DFT results

According to r2SCAN, amorphous Fe–Co–Sc–B (38 at.% Fe, 27 at.% Co, 11 at.% Sc and 24 at.% B) (remark: a learned potential made the glass) has a mass density ρm of 6.693 g/cc, a mean coordination of 11.9, an average bond length of 2.492 Å and an energy of formation of -0.0742 eV per atom.
At the r²SCAN+rVV10 level, amorphous Ge44Te32Se24 (remark: a learned potential made the glass) shows a mass density ρm of 5.144 g/cc, a Young modulus of 25.9 GPa, a mean coordination of 2.87, an average bond length of 2.606 Å and an energy of formation of -0.0305 eV per atom.
According to r²SCAN+rVV10, amorphous Hf63Al37 oxynitride with 50% N (remark: a learned potential made the glass) has a mass density ρm of 7.944 g/cc, a Young modulus of 170 GPa, a mean cation coordination number of 5.17, an average bond length of 2.044 Å and an energy of formation of -2.51 eV per atom.
According to r²SCAN+rVV10, amorphous Si-La-O-N (cation ratio Si:La = 86:14, N/(N+O) = 0.64) (remark: a learned potential made the glass) has a mass density ρm of 3.554 g/cc, a Young modulus of 161 GPa, a mean cation coordination number of 4.46, an average bond length of 1.921 Å and an energy of formation of -1.82 eV per atom.
At the r²SCAN+rVV10 level, amorphous B-Si-Al-O-N (cation ratio B:Si:Al = 44:30:26, N/(N+O) = 0.23) (remark: a learned potential made the glass) shows a mass density ρm of 2.425 g/cc, a Young modulus of 83.3 GPa, a mean cation coordination number of 3.62, an average bond length of 1.613 Å and an energy of formation of -2.35 eV per atom.
At the r²SCAN+rVV10 level, amorphous Al-Si-O-N (cation ratio Al:Si = 50:50, N/(N+O) = 0.34) (remark: a learned potential made the glass) shows a mass density ρm of 2.877 g/cc, a Young modulus of 152 GPa, a mean cation coordination number of 4.21, an average bond length of 1.764 Å and an energy of formation of -2.37 eV per atom.
According to a learned potential, amorphous Al0.75La0.2Si0.05Ox has a ρ_mass of 3.745 g/cc, a number density of atoms of 77.14 atoms/nm³ and a mean cation coordination number of 4.868.
At the r²SCAN+rVV10 level, amorphous Zn69W20In11 oxide (remark: a learned potential made the glass) shows a mass density ρm of 6.082 g/cc, a Young modulus of 70.0 GPa, a mean cation coordination number of 4.55, an average bond length of 1.978 Å and an energy of formation of -1.80 eV per atom.
According to r²SCAN+rVV10, amorphous Zn0.51Si0.29W0.2Ox (remark: a learned potential made the glass) has a mass density ρm of 4.710 g/cc, a Young modulus of 54.3 GPa, a mean cation coordination number of 4.32, an average bond length of 1.847 Å and an energy of formation of -2.21 eV per atom.
According to r²SCAN+rVV10, amorphous Ga–Ge–Te–S (10 at.% Ga, 18 at.% Ge, 32 at.% Te and 40 at.% S) (remark: a learned potential made the glass) has a mass density ρm of 4.128 g/cc, a Young modulus of 21.9 GPa, a mean coordination of 2.70, an average bond length of 2.419 Å and an energy of formation of -0.245 eV per atom.
According to a learned potential, amorphous As27Ge18Si10S45 has a ρ_mass of 3.087 g/cc, a number density of atoms of 36.79 atoms/nm³ and a mean coordination number ⟨r⟩ of 2.797.
According to r²SCAN+rVV10, amorphous Sb50As12S22Se16 (remark: a learned potential made the glass) has a mass density ρm of 5.118 g/cc, a Young modulus of 24.5 GPa, a mean coordination of 2.73, an average bond length of 2.654 Å and an energy of formation of -0.0612 eV per atom.
According to r²SCAN+rVV10, amorphous Zn45Si30W20Ga5 oxide (remark: a learned potential made the glass) has a mass density ρm of 4.701 g/cc, a Young modulus of 61.7 GPa, a mean cation coordination number of 4.34, an average bond length of 1.839 Å and an energy of formation of -2.24 eV per atom.
According to r²SCAN+rVV10, amorphous As–Te–Se (5 at.% As, 74 at.% Te and 21 at.% Se) (remark: a learned potential made the glass) has a mass density ρm of 5.494 g/cc, a Young modulus of 18.5 GPa, a mean coordination of 2.30, an average bond length of 2.736 Å and an energy of formation of 0.105 eV per atom.
At the r²SCAN+rVV10 level, amorphous Al-Si-O-N (cation ratio Al:Si = 50:50, N/(N+O) = 0.08) (remark: a learned potential made the glass) shows a mass density ρm of 2.708 g/cc, a Young modulus of 115 GPa, a mean cation coordination number of 4.18, an average bond length of 1.723 Å and an energy of formation of -2.88 eV per atom.
According to r²SCAN+rVV10, amorphous Si83Al17 oxide (remark: a learned potential made the glass) has a mass density ρm of 2.295 g/cc, a Young modulus of 70.7 GPa, a mean cation coordination number of 4.00, an average bond length of 1.639 Å and an energy of formation of -2.97 eV per atom.
According to r2SCAN, amorphous Fe–Ta–B–C (61 at.% Fe, 15 at.% Ta, 17 at.% B and 7 at.% C) (remark: a learned potential made the glass) has a mass density ρm of 9.512 g/cc, a mean coordination of 12.0, an average bond length of 2.522 Å and an energy of formation of 0.0418 eV per atom.
At the a learned potential level, amorphous Si35Mg34Al25Ti6 oxynitride with 28% N shows a ρ_mass of 2.869 g/cc, a number density of atoms of 83.59 atoms/nm³ and a mean cation coordination number of 4.369.
At the r2SCAN level, amorphous Fe–B (85 at.% Fe and 15 at.% B) (remark: a learned potential made the glass) shows a mass density ρm of 7.419 g/cc, a mean coordination of 12.2, an average bond length of 2.500 Å and an energy of formation of 0.0642 eV per atom.
At the r2SCAN level, amorphous Co–Fe–W–B (30 at.% Co, 30 at.% Fe, 5 at.% W and 35 at.% B) (remark: a learned potential made the glass) shows a mass density ρm of 8.400 g/cc, a mean coordination of 11.8, an average bond length of 2.369 Å and an energy of formation of -0.0282 eV per atom.
At the r²SCAN+rVV10 level, amorphous Si0.74B0.26Ox (remark: a learned potential made the glass) shows a mass density ρm of 2.170 g/cc, a Young modulus of 54.6 GPa, a mean cation coordination number of 3.74, an average bond length of 1.569 Å and an energy of formation of -2.85 eV per atom.
At the r²SCAN+rVV10 level, amorphous Zn38In32Ge30 oxide (remark: a learned potential made the glass) shows a mass density ρm of 5.711 g/cc, a Young modulus of 92.3 GPa, a mean cation coordination number of 4.77, an average bond length of 1.998 Å and an energy of formation of -1.71 eV per atom.
At the a learned potential level, amorphous Si-Ta-La-O-N (cation ratio Si:Ta:La = 43:37:20, N/(N+O) = 0.4) shows a ρ_mass of 5.772 g/cc, a number density of atoms of 71.42 atoms/nm³ and a mean cation coordination number of 5.185.
According to r²SCAN+rVV10, amorphous Ge–Sb–Se (7 at.% Ge, 32 at.% Sb and 61 at.% Se) (remark: a learned potential made the glass) has a mass density ρm of 5.010 g/cc, a Young modulus of 17.7 GPa, a mean coordination of 2.56, an average bond length of 2.586 Å and an energy of formation of -0.201 eV per atom.